Calculated properties

## Ta4TiB6 [Cmmm]
r²SCAN results
average atomic basin volume of titanium from Bader analysis: 8.5 Å3
average atomic basin volume of tantalum from Bader analysis: 12.9 Å3
average atomic basin volume of boron from Bader analysis: 9.3 Å3

## In2CoLa [Cmcm]
r²SCAN results
modulus of rigidity (G): 32.5 GPa
Young modulus: 84.5 GPa
Poisson's ratio: 0.30
ρ: 8.07 g/cm^3
modulus of hydrostatic compression: 70.5 GPa
universal elastic anisotropy (A_U): 1.3

## C14H10CuO4 [P2_1/c]
r2SCAN+rVV10 results
opposite-spin valence band edge below the VBM: 0.10 eV
spin splitting between the conduction band edges: 0.57 eV

## PtRuHf2 [Cmcm]
r²SCAN results
average atomic basin volume of hafnium from Bader analysis: 13.0 Å3
average atomic basin volume of ruthenium from Bader analysis: 20.8 Å3
average atomic basin volume of platinum from Bader analysis: 24.9 Å3